Calculated properties

Calculations on GaTa4Te4Se4 (F-43m, #216) with r2SCAN yield a ΔR between polarizations at 555 nm of 0 points.
With r2SCAN, we obtain for CaSc3AsSe3 (Pm-3m, #221) a ΔR between polarizations at 555 nm of 0 points.